Simulation summary

Calculations on trigonal WMnBaO6 in P312 (+1% uniaxial deformation along [11-20]) with CHGNet 0.3.0 (machine-learned potential) yield a lowest optical-branch frequency at the BZ center (negative for an imaginary mode) of 69.52 cm^-1. With rVV10, we obtain for NbSn3S8 in P-3m1 (at 0.5 GPa) a lowest optical-branch frequency at the BZ center (negative for an imaginary mode) of -85.97 cm^-1. Calculations on triclinic Bi2Cs2O5 in P1 (-1.5% uniaxial deformation along [100]) with r²SCAN (remark: doubtful: this method may have relaxed the cell to another structure than the given one) yield a lowest optical-branch frequency at the BZ center (negative for an imaginary mode) of 46.28 cm^-1 and a ⟨ε∞⟩ of 3.630. Calculations on hexagonal Al2CuIr in P-6m2 (in the unit cell of NiCuAl2) with MACE-MPA-0 (machine-learned potential) yield a lowest optical-branch frequency at the BZ center (negative for an imaginary mode) of 99.68 cm^-1. Calculations on trigonal LuMg2As2 in P-3m1 with SOGGA yield a lowest optical-branch frequency at the BZ center (negative for an imaginary mode) of 126.4 cm^-1. With optB88-vdW, we obtain for rhombohedral hafnium(IV) sulfide in R-3m a lowest optical-branch frequency at the BZ center (negative for an imaginary mode) of 123.8 cm^-1. With HSE, we obtain for orthorhombic NiIr2La2 in Immm (biaxial ε∥ = +1.5%, (001) plane) a lowest optical-branch frequency at the BZ center (negative for an imaginary mode) of 64.20 cm^-1. With PET-OMAD-S (machine-learned potential), we obtain for rhombohedral PtBa2Si in R3m a lowest optical-branch frequency at the BZ center (negative for an imaginary mode) of 56.53 cm^-1. Calculations on rhombohedral AlCu2La in R-3m with PET-MAD-S 1.6 (machine-learned potential) yield a lowest optical-branch frequency at the BZ center (negative for an imaginary mode) of 100.1 cm^-1. With GGA-PBEsol, we obtain for trigonal Zn3Se2Te in P3m1 a lowest optical-branch frequency at the BZ center (negative for an imaginary mode) of 28.15 cm^-1. Calculations on triclinic zinc metatitanate in P-1 (+2% biaxial strain parallel to (001), zero out-of-plane strain) with r²SCAN yield a lowest optical-branch frequency at the BZ center (negative for an imaginary mode) of 58.21 cm^-1, a ⟨ε∞⟩ of 3.708 and a long-wavelength refractive index n∞ averaged over polarisation directions of 1.926. With r²SCAN, we obtain for LiCdPTe4 in I-4 (-0.8% uniaxial strain along [110]) a lowest optical-branch frequency at the BZ center (negative for an imaginary mode) of 27.39 cm^-1. With r²SCAN, we obtain for tetragonal ZnCdMg2Te4 in P-4m2 (external pressure of 6 GPa) a lowest optical-branch frequency at the BZ center (negative for an imaginary mode) of 18.56 cm^-1, a ⟨ε∞⟩ of 6.193 and a long-wavelength refractive index n∞ averaged over polarisation directions of 2.489. With MACE-MPA-0 (machine-learned potential), we obtain for orthorhombic CuRu4Ta3 in Pmmm (+3% uniaxial deformation along [001]) a lowest optical-branch frequency at the BZ center (negative for an imaginary mode) of 76.79 cm^-1. With EAM (force field), we obtain for tetragonal NiPd2Ta in P4/mmm (biaxial ε∥ = -1.2%, (001) plane) (remark: doubtful: it relaxed to a cell whose proportions differ from the given one's by over 8%) a lowest optical-branch frequency at the BZ center (negative for an imaginary mode) of 94.60 cm^-1. With LDA, we obtain for D03 Fe3Ga in Fm-3m (at 2 GPa) a lowest optical-branch frequency at the BZ center (negative for an imaginary mode) of 215.5 cm^-1.